{"formula": "monoclinic La6Bi3As2Te", "sg": "C2/m, No. 12", "xc": "r2SCAN+rVV10", "remark": "metallic, and in good metals electrons carry most of the heat", "bulk/shear modulus ratio": 1.73, "compressional wave velocity [km s⁻¹]": 3.86, "speed of sound (transverse waves) [km s⁻¹]": 2.21, "average elastic wave velocity vm [km s⁻¹]": 2.45, "Debye temperature [K]": 227, "κ_min [W m-1 K-1]": 0.44}
{"formula": "orthorhombic ZrPdAl", "sg": "Cmcm, No. 63", "xc": "DFT (r2SCAN)", "width of the hyperbolic region [eV]": 0.00, "average interband dielectric loss factor ε″ over the 800–2500 nm band": 34}